Computed values

Crystal; System; Functional; Remark; Surface stress along the 7.17 Å cell edge (tensile positive) [N/m]; Surface stress τ transverse to the 7.17 Å unit-cell edge (τ > 0 tensile) [N/m]; Magnitude of the surface shear stress along the 7.17 Å cell edge [N/m]
unsupported (111) nanosheet comprising 2 cationic layers of orthorhombic Pca21-ZrO2; c-axis polarization, per 46 Å² cell: 1 extra OH⁻ on the positive side, 1 extra H⁺ on the negative side; r²SCAN+rVV10; not checked against measurements; 4.83; 2.64; 0.15